Crystal	Space group	Functional	Result
LiYB<sub>4</sub>	#65	r²SCAN	volume 10.2 A^3/atom
Cs4Pt2O	C2/m	HSE	calculated E<sub>gap</sub> 1.87 eV
Mn<sub>2</sub>CrSbO<sub>6</sub>	#146	GGA-PBE	calculated E<sub>gap</sub> 0.59 eV
La<sub>3</sub>Fe<sub>2</sub>Mo<sub>2</sub>O<sub>12</sub>	#1	the learned potential PET-OMATPES, at its own relaxed structure and not DFT's	volume after relaxation with a machine learning potential 12.52 A^3/atom; MLIP formation energy (MLIP-relaxed structures) -2.675 eV per atom; ΔE<sub>MLIP</sub> vs. competing phases (all phases MLIP-relaxed) 35 meV per atom
SrRu<sub>2</sub>Sb<sub>2</sub>	#139	r²SCAN	ΔH<sub>f</sub> -0.51 eV per atom
V<sub>3</sub>Os	#225	r²SCAN	magnetization M 0.00 μB/atom
CaVP<sub>2</sub>Se<sub>6</sub>	#146	r2SCAN+rVV10	volume 24.6 A^3/atom
Li<sub>2</sub>CoRhO<sub>4</sub>	#74	r2SCAN+U	volume 8.8 A^3/atom
4H-strontium manganese trioxide	-	r2SCAN+U	ΔH<sub>f</sub> -2.55 eV per atom
La<sub>2</sub>SnTe<sub>3</sub>	#115	HSE	calculated E<sub>gap</sub> 0.23 eV
Y<sub>5</sub>U<sub>2</sub>O<sub>12</sub>	#1	r2SCAN+U	volume 14.3 A^3/atom
ZrNb<sub>4</sub>Be<sub>2</sub>Si	#140	r²SCAN	ΔH<sub>f</sub> -0.28 eV per atom